potassium lutetium tungstate (C2/c, #15) | r²SCAN+D3 | highest Γ-point phonon frequency including LO-TO splitting 949 cm^-1
zircon-type neodymium vanadate | DFT-PBEsol | highest Γ-point phonon frequency including LO-TO splitting 940 cm^-1
wurtzite zinc oxide | RPBE | highest Γ-point phonon frequency including LO-TO splitting 505 cm^-1 [observed: zone-centre LO phonon = 584 cm⁻¹ (wurtzite, E1, Raman)]
cubic perovskite potassium cobalt fluoride | PBE+U | highest Γ-point phonon frequency including LO-TO splitting 474 cm^-1
zincochromite (zinc chromite) | PBEsol, harmonic, on the crystal relaxed again in that | highest Γ-point phonon frequency including LO-TO splitting 668 cm^-1
Nb2CAs MAX phase | revTPSS (remark: the same as without the splitting, since it is a metal in revTPSS) | highest Γ-point phonon frequency including LO-TO splitting 629 cm^-1
aluminum nitride (F-43m, #216) | PBE0 | highest Γ-point phonon frequency including LO-TO splitting 918 cm^-1 | long-wavelength LO phonon frequency ω_LO 918 cm^-1 [observed: zone-centre LO phonon = 902 cm⁻¹ (zincblende)]
delafossite copper indium oxide (R-3m, #166) | PBE0 | highest Γ-point phonon frequency including LO-TO splitting 724 cm^-1
scheelite-type strontium molybdate | revPBE+D3 | highest Γ-point phonon frequency including LO-TO splitting 892 cm^-1
wurtzite cadmium sulfide | RPBE | highest Γ-point phonon frequency including LO-TO splitting 270 cm^-1 [observed: zone-centre LO phonon = 305 cm⁻¹ (wurtzite, A1, approximate)]
Ta2AlC MAX phase (P63/mmc) | revPBE (remark: the same as without the splitting, since it is a metal in revPBE) | highest Γ-point phonon frequency including LO-TO splitting 653 cm^-1
CsCl-type cesium iodide | revPBE | highest Γ-point phonon frequency including LO-TO splitting 72.0 cm^-1 | long-wavelength LO phonon frequency ω_LO 72.0 cm^-1 [observed: zone-centre LO phonon = 85 cm⁻¹ (CsCl type, infrared reflectivity oscillator fit)]
thulium phosphate (I41/amd, #141) | DFT-r2SCAN | highest Γ-point phonon frequency including LO-TO splitting 1194 cm^-1
scheelite-type barium molybdate | DFT-HSE06 | highest Γ-point phonon frequency including LO-TO splitting 937 cm^-1
orthorhombic PdSe2 (Pbca) | revPBE+D3 (remark: the same as without the splitting, since it is a metal in revPBE+D3) | highest Γ-point phonon frequency including LO-TO splitting 213 cm^-1
chalcopyrite copper gallium sulfide | r²SCAN0 | highest Γ-point phonon frequency including LO-TO splitting 410 cm^-1
orthorhombic potassium thioantimonate | PBEsol, harmonic, on the crystal relaxed again in that | highest Γ-point phonon frequency including LO-TO splitting 378 cm^-1
antimonselite (antimony selenide) | r²SCAN+rVV10 | highest Γ-point phonon frequency including LO-TO splitting 231 cm^-1
fluorite cadmium fluoride | r²SCAN0 | highest Γ-point phonon frequency including LO-TO splitting 402 cm^-1 | long-wavelength LO phonon frequency ω_LO 402 cm^-1 [observed: zone-centre LO phonon = 403 cm⁻¹ (fluorite, 80 K)]
pyrochlore yttrium dititanate | r²SCANh | highest Γ-point phonon frequency including LO-TO splitting 800 cm^-1
wurtzite cadmium selenide | r²SCAN+D3 | highest Γ-point phonon frequency including LO-TO splitting 207 cm^-1 [observed: zone-centre LO phonon = 212 cm⁻¹ (wurtzite, single crystal, E1)]
tantalum(V) nitride (Cmcm, #63) | DFT-PBEsol | highest Γ-point phonon frequency including LO-TO splitting 934 cm^-1
monoclinic cupric oxide (C2/c, #15) | revPBE (remark: the same as without the splitting, since it is a metal in revPBE) | highest Γ-point phonon frequency including LO-TO splitting 505 cm^-1
alpha-potassium bifluoride (I4/mcm, #140) | DFT-PBEsol | highest Γ-point phonon frequency including LO-TO splitting 1860 cm^-1